Computed values

La3Au2Zn3 in Cmcm | DFT-r2SCAN | R(450 nm) 50 % | R(550 nm) 59 % | R(633 nm) 65 % | R(650 nm) 66 %
K3Mg2Cl6F in I4/mmm | r2SCAN+rVV10 shifted to the HSE06 gap | E_onset (direct absorption, α = 1/μm) 6.74 eV | computed blueshift of the absorption onset from the bandgap 0.21 eV | E_onset (direct absorption, α = 10/μm) 7.48 eV | α_direct at λ = 589 nm 0.00 per μm | η_max of an ideal 0.5 μm thick solar cell (direct transitions only) 0.0 %
Sr2Pd2As in C2/m | r2SCAN+rVV10 | average imaginary part of the interband relative permittivity (800–2500 nm) 22
CaYCuS3 in Pnma | DFT-r2SCAN | mean Bader basin volume V_Bader of Ca 13.3 Å3 | mean Bader basin volume V_Bader of Y 14.5 Å3 | mean Bader basin volume V_Bader of Cu 12.9 Å3 | mean Bader basin volume V_Bader of S 26.1 Å3